We ran HSE06 hybrid DFT on monoclinic Cd5ZnS3Se3 (#8) and found that its calculated widest band gap in the vicinity of the Fermi level is 1.828 eV and its calculated HOMO-LUMO energy gap ΔE_HL is 1.828 eV. We ran HSE06 hybrid DFT on Cu on the Ni site in tetragonal NiGe (#129) (1 in every 16 substituted) and found that its electronic density of states near the Fermi level (within about 0.4 eV) is 0.275 states/eV per atom. We ran WC on a neutral Ca-on-Sr antisite defect in orthorhombic SrCaAuSi3 (#69) (simulation box of 24 atoms) and found that its electronic density of states near the Fermi level (within about 0.4 eV) is 0.239 states/eV per atom. We ran GGA-PBEsol on tetragonal Y5NiSe4(110) surface (#87) (thickness t = 12.6 Å) and found that its workfunction is 3.2 eV. We ran optPBE-vdW on trigonal Sc3As2S(10-10) surface (#164) (thickness t = 6.5 Å) and found that its workfunction is 4.0 eV. We ran DFT-LDA on the (100) surface of WZnAl2 (I-4m2) (7.4 Å film) and found that its electronic density of states near the Fermi level (within about 0.2 eV) is 0.480 states/eV per atom. When orthorhombic BaMnN3(100) surface (#63) (thickness t = 8.3 Å) is calculated with GGA-PBEsol, the nearest-neighbor distance averaged over all atoms is 1.740 Å, the extent of the slab's atomic coordinates along the surface normal is 6.804 Å and the min. internuclear distance is 1.226 Å. We ran GGA-PBEsol on Ti6CoCu5 (Cmm2) and found that its electronic density of states near the Fermi level (within about 0.4 eV) is 0.758 states/eV per atom, its G_Hill is 66.43 GPa, its Young's modulus (Voigt–Reuss–Hill average) is 173.6 GPa, its Poisson's ratio (Voigt–Reuss–Hill average) is 0.306, its polycrystalline P-wave velocity is 5.947 km/s and its polycrystalline transverse sound velocity is 3.141 km/s. When the neutral S vacancy (site 1 of 2) in monoclinic TiS2I2 (#12) (simulation box of 30 atoms) is calculated with r2SCAN+D3(BJ), the largest displacement of a host atom is 1.040 Å. When the (11-20) surface of RbAlPH (P63mc) (7.9 Å film) is calculated with GGA-PBEsol, the calculated electronic band gap is 1.7 eV. When Cd2HgSe2Te (Cm) is calculated with GGA-PBEsol, the calculated HOMO-LUMO energy gap ΔE_HL is 0.000 eV. We ran DFT-LDA on monoclinic V2IrTe6 (#12) and found that its magnetic moment per atom is 0.3 Bohr magnetons per atom. When a neutral Ga-on-Sc antisite (14-fold site) in Sc5Ga2Si (Fmmm) (32-atom cell) is calculated with HISS, the electronic density of states near the Fermi level (within about 0.4 eV) is 0.557 states/eV per atom. We ran WC on tetragonal Cs2ZnF5 (#123) and found that its calculated electronic band gap is 0.0 eV. When C on the N site (next to 4 Hf and 1 N) in monoclinic Hf2N2O (#12) (8.33% C-doped) is calculated with r2SCAN meta-GGA, the net μ_spin per cell is 0.999 μB and the largest atomic spin magnetic moment is 0.256 μB. We ran r2SCAN meta-GGA on La on the Ba site in monoclinic BaV3O8 (#11) (1 in every 4 substituted) and found that its unit-cell edge length a is 7.395 Å, its b lattice parameter is 5.497 Å, its c-axis lattice parameter is 8.112 Å, its mean distance between the dopant and its 12 nearest neighbours is 2.866 Å and its ΔV_atom/V_atom is -2.030 %. We ran r2SCAN+rVV10+SOC on trigonal AuAg(10-11) surface (#164) (thickness t = 9.6 Å) and found that its calculated electronic band gap is 0.0 eV. We ran HSEsol on the neutral Te vacancy (6-fold site) in rhombohedral Te3As4 (#166) (simulation box of 49 atoms) and found that its electronic density of states near the Fermi level (within about 0.4 eV) is 0.321 states/eV per atom. When a neutral Si-on-C antisite in Ge10Si5C (Pm) (64-atom cell) is calculated with DFT-LDA, the electronic density of states near the Fermi level (within about 0.4 eV) is 0.079 states/eV per atom. We ran HSE06 hybrid DFT on tetragonal Sc2SbTe(110) surface (#123) (thickness t = 14.5 Å) and found that its workfunction is 3.4 eV. We ran r2SCAN meta-GGA on H on the O site (1-fold site) in orthorhombic V2O5 (#59) (5% H-doped) and found that its net μ_spin per cell is 1 μB and its largest atomic spin magnetic moment is 0.324 μB. When α2-Ti3Al(10-10) surface (thickness t = 4.9 Å) is calculated with PET-OMAD-S (machine-learned potential), the γ_surf is 2.1 J/m². When Fe substituting for Co in Ti4Co (I4/m) (1 in 5) is calculated with r2SCAN meta-GGA, the unit-cell edge length a is 7.093 Å, the c-axis lattice parameter is 3.042 Å, the mean distance between the dopant and its 8 nearest neighbours is 2.553 Å and the ΔV_atom/V_atom is 0.063 %. When monoclinic Pb3SSe2(010) surface (#11) (thickness t = 8.5 Å) is calculated with r2SCAN meta-GGA, the γ_surf is 0.3 J/m². We ran vdW-DF3-opt1 on the (101) surface of Y3Ge2 (P4/mbm) (7.3 Å film) (remark: doubtful: it includes the strain energy of another functional's geometry) and found that its γ_surf is 1.6 J/m². We ran EAM (force field) on the (001) surface of TiCoAl (Cmcm) (10.0 Å film) and found that its γ_surf is 1.4 J/m². We ran vdW-DF-C09 on the (101) surface of Ag3Cu (P4/nmm) (8.4 Å film) (remark: doubtful: it includes the strain energy of another functional's geometry) and found that its γ_surf is 1.6 J/m². When trigonal Zr3PtNiAuZn3 (#143) is calculated with DFT-LDA, the electronic density of states near the Fermi level (within about 0.4 eV) is 0.622 states/eV per atom. When a thin film exposing the (010) face of AlCu (thickness: approx. 8 Å, indexing: ordered cell) is calculated with HISS (remark: doubtful), the electronic density of states near the Fermi level (within about 0.2 eV) is 0.287 states/eV per atom. We ran LAK on trigonal BaAlP2O8 (#164) (remark: doubtful: it includes the strain energy of another functional's geometry) and found that its formation energy is -2.8 eV/atom. We ran r2SCAN meta-GGA on a nanosheet of WReSe3S and found that its nearest-neighbor distance averaged over all atoms is 2.468 Å, its thickness excluding van der Waals radii is 3.513 Å, its unit-cell edge length a is 3.245 Å, its b lattice parameter is 5.691 Å, its mean interatomic distance between sulfur and its 3 nearest neighbouring atoms is 2.428 Å and its mean interatomic distance between selenium and its 3 nearest neighbouring atoms is 2.529 Å. When monoclinic LaRhSi2 (#15) is calculated with r2SCAN+SOC, the electronic density of states near the Fermi level (within about 0.4 eV) is 0.505 states/eV per atom.